Calculated properties

originally adsorbate-free Si(100) with buckled dimer rows in p(2×2) order, with 5.1 HCl nm⁻² added by adsorption, removal of one surface atom as SiCl2(g), 1.18 nm² supercell / rev-vdW-DF2//r2SCAN+rVV10 (remark: not checked against measurements; a rebuilt layer, which a real surface needn't reach; an upper bound) / energy required for removal at the least strongly held site found, any ligands being taken from the surface: 3.05 eV